DFT results

* NbNiSi (space group Pnma), r2SCAN structure, axes b < a < c: r2SCAN + Boltzmann transport with a constant mean free path (remark: not checked against measurements) transverse ordinary magnetoresistance Δρ/ρ$_{0}$ (three-axis mean, B × mean free path = 100 T·nm) 2.4 %, transverse ordinary magnetoresistance Δρ/ρ$_{0}$ (three-axis mean, B × mean free path = 1000 T·nm) 54 %, three-axis-averaged longitudinal orbital magnetoresistance at Bλ = 100 T·nm 1.5 %, three-axis-averaged longitudinal orbital magnetoresistance at Bλ = 1000 T·nm 28 %